{"compound": "periclase (magnesium monoxide)", "system": "Sc-vacancy pair (Sc_Mg–Vac_O), in its lowest form at each charge", "method": "DD-r2SCAN", "remark": "not checked against measurements", "transition level above valence band (+1/0) [eV]": 6.85, "pressure coefficient of the transition level's height above the valence band (+1/0) [meV/GPa]": 9, "pressure coefficient of the transition level's depth below the conduction band (+1/0) [meV/GPa]": 56}
{"compound": "monoclinic hafnium(IV) oxide", "space_group": "P21/c", "system": "Nb-Sr pair (Nb_Hf–Sr_Hf), in its lowest form at each charge", "method": "HSE06", "remark": "the pair may not be bound; not checked against measurements", "transition level above valence band (-2/-3) [eV]": 5.06, "pressure coefficient of the transition level's height above the valence band (-2/-3) [meV/GPa]": 31, "pressure coefficient of the transition level's depth below the conduction band (-2/-3) [meV/GPa]": -30}
{"compound": "quartz (silicon(IV) oxide)", "space_group": "P3221", "system": "C-Cu pair (C_O–Cu_i), net spin 0 μB at charge +3 and 1 μB at charge +2, in a metastable form at charge +2", "method": "HSE06", "remark": "the same atoms are lower as another defect; the pair isn't bound at some charges; an unsure charge correction", "transition level above valence band (+3/+2) [eV]": 1.30, "transition level below conduction band (+3/+2) [eV]": 6.52}
{"compound": "beta-Si3N4", "space_group": "P63/m", "system": "Hf on Si's site next to a vacancy of N, on the N site with 3 Si neighbours at a mean 1.74 Å, net spin 1 μB at charge -2 and 0 μB at charge -3", "method": "HISS", "remark": "this method missed its lab check", "transition level above valence band (-2/-3) [eV]": 6.24, "transition level below conduction band (-2/-3) [eV]": 0.39}
{"compound": "corundum (aluminum(III) oxide)", "system": "Sn atom occupying an Al lattice site (Sn_Al), net spin 0 μB at charge +1 and 1 μB at charge 0", "method": "r2SCAN", "remark": "one charge is never the lowest (negative U); this method missed its lab check", "transition level above valence band (+1/0) [eV]": 5.13, "transition level below conduction band (+1/0) [eV]": 2.02}
{"compound": "zinc-blende gallium(III) antimonide", "system": "Re atom occupying a Ga lattice site (Re_Ga)", "method": "DD-RSH-CAM", "remark": "an unsure finite-size correction; spin-orbit coupling matters here, and is left out; less sure for a partly filled d or f shell", "transition level above valence band (0/-1) [eV]": 0.83, "transition level below conduction band (0/-1) [eV]": 0.18}
{"compound": "an extra Zr atom in amorphous Si3N4", "system": "mean over cells' lowest sites", "method": "r2SCAN", "remark": "not checked against measurements; a learned potential made the glass; the guest binds to a flaw of the glass in some cells", "transition level above valence band (+4/+2) [eV]": 0.45, "transition level above valence band (+2/0) [eV]": 1.31}
{"compound": "bixbyite lanthanum sesquioxide", "system": "Ag interstitial defect (Ag_i)", "method": "r2SCAN with HSE06 band edges", "remark": "a lower state may be missing; less sure for a partly filled d or f shell; r2SCAN misplaces the host's 4f levels; the carriers may be the host's own; the host's gap may be too narrow", "transition level above valence band (+3/+2) [eV]": 0.64, "transition level below conduction band (+3/+2) [eV]": 4.29, "transition level above valence band (+2/+1) [eV]": 0.89, "transition level below conduction band (+2/+1) [eV]": 4.03, "transition level above valence band (+1/-1) [eV]": 3.92, "transition level below conduction band (+1/-1) [eV]": 1.00}